First-principles data

hexagonal Cr4NbTa (P63mc) / MACE-MPA-0 (machine-learned potential) / energy of mixing from TaCr2 and NbCr2 in the P63/mmc structure: 3.287 meV/atom